At the HSE06 level, Ba3 O12 Sr1 Zr4 [I4/mmm, no. 139] shows a calculated VBM–CBM gap of 4.72 eV.